Compound, Space group, Case, Method, Remark, Result
GaGe2In2ScSe6, No. 5, -, DFT (r2SCAN), -, density 5.494 g/cm³; mean distance to the nearest neighbour 2.707 Å; lattice constant a 7.193 Å; lattice constant b 12.26 Å; lattice constant c 6.929 Å; β of the conventional cell 107.6 °
AlCaMgZn2, No. 119, (001) in-plane biaxial strain of -1.5%, hybrid DFT (HSE06), -, "density of states within about 0.2 eV of the Fermi level 0.418 states/eV per atom; mean in-plane stress, positive in tension -0.979 GPa"
BrCl5Hg4I2, No. 42, -, r²SCAN+D4, -, calculated band gap 1.26 eV
O4PtRu, No. 65, external pressure of 4 GPa, DFT-PBEsol, -, calculated band gap 0.00 eV
Al6As5P, No. 21, (001) in-plane biaxial strain of +1.5%, PBEsol+D3, -, calculated band gap 1.18 eV
Ca3Ta2O8, C2/m, -, DFT (r2SCAN), without LO-TO splitting, highest zone-center phonon frequency 906 cm-1
Ba2Zn2AsSbF2, P4mm, -, hybrid DFT (HSE06), -, calculated smallest direct gap 0.558 eV
CSi13, No. 119, -, PET-OMat-S (machine-learned potential), -, bulk modulus 95 GPa
Li2O4PbZn, No. 121, -, r²SCANh, -, calculated smallest direct gap 2.100 eV
CaIr2SiGe, I4mm, -1% biaxial strain in the (100) plane, hybrid DFT (HSE06), -, lowest optical phonon at the zone centre (negative if imaginary) 130.6 cm⁻¹
Cu2Ga2Se3Te, No. 5, applied [100]–[010] shear of +1.2%, DFT (LDA), doubtful: the gap is so narrow that the bands may be crossed or inverted, calculated smallest direct gap 0.054 eV
Mo5As2P3, P-6m2, on the lattice of Ta5As2P3, r²SCAN+SOC, -, density of states within about 0.2 eV of the Fermi level 0.487 states/eV per atom
Ga3Ir4Zn, No. 123, -, DFT-PBEsol, -, lowest optical phonon at the zone centre (negative if imaginary) 53.21 cm⁻¹; resistivity from phonons at 300 K (in the basal plane) 4.582 μΩ cm; resistivity from phonons at 300 K (along c) 5.452 μΩ cm; electron-phonon coupling constant λ 0.135; electrons' mean free path at 300 K 36.63 nm
Ag2BaP2Sr, No. 164, "(0001) in-plane biaxial strain of -3.6%, no out-of-plane cell relaxation", N12, without LO-TO splitting, highest zone-center phonon frequency 303 cm-1
Ir2NiCuAl4, Cmmm, -, HISS, -, volume 12.8 Å³/atom
Cl6Cu3K2Rb, No. 12, -, DFT (r2SCAN), doubtful, hole mass (harmonic mean over directions) 4.722 m_e
AcLu3O4Se2, Cm, -, DFT-PBEsol, -, volume 17.5 Å³/atom
Si3Ge2C, Imm2, -, DFT (r2SCAN), -, volume 16.9 Å³/atom
AlNbO4, I-4m2, started as I-4m2, MACE-MPA-0 (machine-learned potential), -, bulk modulus 161 GPa
S2Se4Sn2Zr, No. 12, -, PET-OMAD-S+D3(BJ) (machine-learned potential), -, lowest optical phonon at the zone centre (negative if imaginary) 48.82 cm⁻¹
AgBeCuGeS4, No. 82, -, DFT-PBEsol, -, volume 18.0 Å³/atom
Ag2RaS4Si, No. 121, -, DFT-PBEsol, -, elastic Debye temperature 203.7 K
LiNiSiY, No. 216, -, AM05, without LO-TO splitting, highest zone-center phonon frequency 413 cm-1
BeCdO2, No. 122, -1% uniaxial strain parallel to [100], hybrid DFT (HSE06), -, calculated smallest direct gap 3.008 eV